First-principles data

C14H28N2O4 (P-1) / r²SCAN+rVV10 / elastic tensor component C24 4.2 GPa / elastic tensor component C25 -1.9 GPa / elastic tensor component C26 -5.0 GPa / elastic tensor component C34 2.5 GPa / elastic tensor component C35 0.5 GPa / elastic tensor component C36 0.3 GPa
CuMnGeS4 (Imma) / r2SCAN / elastic tensor component C44 57.1 GPa / elastic tensor component C55 55.3 GPa / elastic tensor component C66 15.1 GPa
BaAuSn (Imm2) / r2SCAN / closest Au–Sn contact distance 2.88 Å / closest Ba–Au contact distance 3.41 Å / closest Ba–Sn contact distance 3.44 Å
Ca₃B₂N₄ (Immm, No. 71) / r2SCAN / energy above the convex hull 93 meV atom⁻¹ / atomisation energy per atom 5.47 eV/atom / ρ 2.69 g/cm3 [observed: Ca3B2N4 (β, cubic, Im-3m): density 2.511 g/cm³ (calculated from X-ray cell)]
LaMgGe₂ (Pnma, No. 62) / r2SCAN / Drude plasma energy ħΩ_p 2.72 eV / root-mean-square Fermi velocity 4.49 ×10⁵ m/s / ρλ 31.3 ×10⁻¹⁶ Ω m² / lowest plasma frequency ωp 1.98 eV / largest intraband plasma frequency 3.76 eV / resistivity × MFP along the best axis 17.6 ×10⁻¹⁶ Ω m²
Y4Rh2Ir (R-3m) / r2SCAN / density of states at the Fermi level 0.50 per eV per atom
YMn6In6 (Imm2) / r2SCAN / average atomic basin volume of yttrium from Bader analysis 17.2 Å³ / average atomic basin volume of manganese from Bader analysis 15.7 Å³ / average atomic basin volume of indium from Bader analysis 23.8 Å³
YMgSe2 (R3m) / r2SCAN / V/N 22.6 Å3/atom
Cu₂Te₂O₅Br₂ (P4̄, No. 81) / HSE06 / calculated band-gap energy 2.81 eV
MgCo4P12O36 (P1) / r²SCAN+U / energy above the convex hull 60 meV atom⁻¹ / ρ 3.16 g/cm3
AgSnSeS (P4mm, No. 99) / r²SCAN+rVV10 / mean atoms-in-molecules (AIM) charge on Ag 0.47 e / mean atoms-in-molecules (AIM) charge on Sn 1.10 e / mean atoms-in-molecules (AIM) charge on Se -0.73 e / mean atoms-in-molecules (AIM) charge on S -0.84 e
monoclinic wolframite-type copper tungstate / r2SCAN / average atomic basin volume of copper from Bader analysis 9.0 Å³ / average atomic basin volume of tungsten from Bader analysis 8.9 Å³ / average atomic basin volume of oxygen from Bader analysis 11.8 Å³
LuBi(BO3)2 (R-3) / r²SCAN shifted to the HSE06 gap / n⊥c (λ = 589 nm) 2.02 / index of refraction along c at a wavelength of 589 nm 1.94
Fe₄NiRh₅ (P4/mmm, No. 123) / r2SCAN / net spin moment 1.95 Bohr magnetons per atom
Cs₂BaTlSb₂ (Pmc2₁, No. 26), 121Sb Mössbauer spectroscopy / r²SCAN+rVV10 / average isomer shift relative to InSb -0.04 mm/s
BaVMo₂O₈ (P3̄m1, No. 164) / r²SCAN+U / average atomic basin volume of barium from Bader analysis 24.7 Å³ / average atomic basin volume of vanadium from Bader analysis 9.1 Å³ / average atomic basin volume of molybdenum from Bader analysis 11.4 Å³ / average atomic basin volume of oxygen from Bader analysis 17.4 Å³